Calculated properties

Crystal & Symmetry & Functional & Band gap pressure coefficient [meV/GPa] & Calculated bandgap volume deformation potential α$_{V}$ [eV] & Calculated logarithmic volume derivative of the minimum direct bandgap [eV] & Normalized volume derivative of the magnetic moment, (V/M)(dM/dV) & K [GPa] \\
\hline
Ba$_{4}$Fe$_{3}$Se$_{10}$ & P2$_{1}$/c & r2SCAN+rVV10 & -55.5 & 2.26 & 2.04 & 0.15 & 40.8 \\